Simulation summary

compound	space group	case	functional	result	experimental value
FeFrMo2O8	No. 147	-	r2SCAN+U	density 4.36 g/cm³; energy above competing phases -15 meV/atom	-
Ag2CdI4	No. 160	no spin	r2SCAN+rVV10	density 5.67 g/cm³; cohesive energy 2.32 eV/atom	-
cubic Laves phase SrPd2	Fd-3m	-	PBE	density 8.00 g/cm³; energy above competing phases -151 meV/atom; cohesive energy 3.65 eV/atom; states at Fermi level 0.46 per eV per atom	density = 8.474 g/cm³ (Cu2Mg type (C15))
MgNiGa2	Cmcm	-	r²SCAN	volume 15.2 Å³/atom	-
Bi5La3Mg	No. 193	-	HSE06	calculated band gap 0.00 eV	-
AgMgF5	C2/c	-	r²SCAN	net magnetic moment 0.00 μB/atom	-
ordered RbIn0.5Al0.5H2	No. 51	-	r²SCAN	volume 22.6 Å³/atom	-
Cl5Sb	No. 12	-	PBE+D3	formation energy -0.78 eV/atom	-
KMgI3	P63/m	-	HSE06	calculated band gap 4.30 eV	-
Co2CsO4	No. 82	-	r2SCAN+U	density 3.87 g/cm³	-
ordered SrSe0.5S0.5	No. 166	-	HSE06	calculated band gap 3.16 eV	-
MgSnTe4Tl2	No. 121	-	HSE06	volume 33.6 Å³/atom	-